Calculated properties

Task: estimate the SevenNet-0 (machine-learned potential) result for CaCoPt2Ga4 in R-3m.
Answer: formation energy from the elements -0.59 eV/atom

Q: What does MACE-MPA-0 (machine-learned potential) give for Ti2Hf2O7 in C2/m, #12?
A: The formation energy from the elements is -3.19 eV/atom.

Q: What does SG4 give for InAg2Sb in P21/m, #11 (remark: doubtful: it includes the strain energy of another functional's geometry)?
A: The formation energy from the elements is 0.03 eV/atom.

Task: estimate the HSE06 result for Mn2Co4AlGe in R-3m, #166 (remark: doubtful).
Answer: formation energy from the elements -0.27 eV/atom